Calculated properties

Formula  Space group  Functional  Calculated band gap E_g [eV]
InGaAlBAsN3  P1  hybrid DFT (HSE06)  1.20